Relaxed structures from a DFT study of the gas-phase oxygen transfer Pt(PF3)3 + N2O → PtO(PF3)3 + N2

They can include metastable forms and fragments. Learned potentials proposed many of the starting structures.

A free molecule (9 F, 1 O, 3 P and 1 Pt atoms, triplet), relaxed in ωB97X-D3(BJ):
14
pbc="F F F"
Pt -0.606 0.331 -0.316
F -0.022 0.436 2.911
P -1.073 -0.022 1.856
F -1.283 -1.48 2.359
F -2.338 0.636 2.474
F 1.019 2.945 -1.495
P 1.209 1.529 -0.885
F 2.207 0.942 -1.927
F 2.232 1.885 0.236
F 1.428 -1.903 -1.55
P -0.004 -1.701 -0.971
F -0.806 -2.429 -2.092
F 0.005 -2.849 0.082
O -1.966 1.681 -0.682
